[r2SCAN] LaRuGa6 (P4/mmm): unscreened plasma energy of free electrons = 4.91 eV, least unscreened plasma energy over polarisations = 4.39 eV, lowest plasmon = 14.27 eV, plasmonic quality −ε1/ε2 at 633 nm = 0.04, sunlight absorbed by an opaque piece = 38 %, daylight through a 10 nm film = 25 %
[r2SCAN] Y2Rh5As2 (P4/mmm): unscreened plasma energy of free electrons = 3.32 eV, least unscreened plasma energy over polarisations = 3.06 eV, lowest plasmon = 13.02 eV, plasmonic quality −ε1/ε2 at 633 nm = 0.48, sunlight absorbed by an opaque piece = 39 %, daylight through a 10 nm film = 25 %
[r2SCAN] Y2ScPt4Ga3 (P-4m2): unscreened plasma energy of free electrons = 3.45 eV, least unscreened plasma energy over polarisations = 2.78 eV, lowest plasmon = 13.49 eV, plasmonic quality −ε1/ε2 at 633 nm = 0.10, sunlight absorbed by an opaque piece = 43 %, daylight through a 10 nm film = 32 %
[r2SCAN] Sr5Al4 (C2/m): unscreened plasma energy of free electrons = 2.08 eV, least unscreened plasma energy over polarisations = 1.68 eV, lowest plasmon = 10.34 eV, plasmonic quality −ε1/ε2 at 633 nm = 0.32, sunlight absorbed by an opaque piece = 47 %, daylight through a 10 nm film = 39 %